DFT results

| formula | case | theory | remark | thermodynamic transition level ε(+2/+1) relative to the 4H-SiC valence band maximum [eV] | thermodynamic transition level ε(0/-1) relative to the 4H-SiC valence band maximum [eV] |
|---|---|---|---|---|---|
| a C vacancy near the interface of SiO2 on 4H-SiC(1-100) | 0.2 Å into the 4H-SiC from interface 1, at a site bonded to 1 O + 3 Si | HISS | one site in one model; one charge is only metastable; the defect moves or rebonds away from this site; its rebonding leaves an atom further out short of a bond; the same calculation in HSE06 missed its lab check | -0.18 | 4.28 |